Q: What does v2-sregTM give for Sc4AgGa2In (R-3m, No. 166) (at a pressure of 4 GPa)?
A: The density of states within about 0.2 eV of the Fermi level is 0.789 states/eV per atom.